* Tl3ScIn2Se6 (#164), (0001) surface plane: r2SCAN+rVV10 (remark: may be polar) surface formation energy 0.72 J/m²
* Fe3Al2Si4 (Cmcm), (023) surface, no spin: r2SCAN surface formation energy 2.10 J/m²